Computed values

With LDA on r2SCAN+rVV10 geometries, we obtain for a freestanding Hf$_{0.5}$Zr$_{0.5}$O$_2$ membrane with (001) faces and 8 cation layers, derived from the polar oIII polymorph (Pca2_1) (slab with 2 H$_2$O taken up per side in a 26 Å² cell, c as the polar axis, Hf planes alternating with Zr planes, positive/negative faces defined as cut) (remark: the same calculation in r2SCAN+rVV10 missed its lab check; the film left that phase as it relaxed, and what it became depends on the search; rough, as the bare film leaves this phase) a ΔE per adsorbed H$_2$O with respect to the clean film (negative when adsorption is favored) of -1.939 eV.
Calculations on a freestanding HfO$_2$ membrane with (100) faces and 6 cation layers, derived from the polar oIII polymorph (Pca2_1) (polar c axis, 2 O adsorbed as peroxide per 25 Å² cell on each surface) with HSE06 on r2SCAN+rVV10 geometries (remark: not checked against measurements; the bare film is only metastable) yield an energy to add oxygen from O$_2$ to the adsorbate-free film as peroxide, per added atom (negative if downhill) of 0.554 eV and a change in ionization potential relative to the bare film (from the bulk VBM, averaged over both surfaces) of 1.21 eV.
Calculations on a freestanding ZrO$_2$ membrane with (011) faces and 8 cation layers, derived from the polar oIII polymorph (Pca2_1) (P ∥ c, 3 × (O → NH) per face, 38 Å² cell) with r2SCAN on r2SCAN+rVV10 geometries (remark: not checked against measurements; includes the effect of the field from its faces' net charge; the bare film is only metastable) yield an energy per O-to-NH exchange on the clean film by reaction with NH$_3$ and loss of H$_2$O (products minus reactants) of 1.000 eV.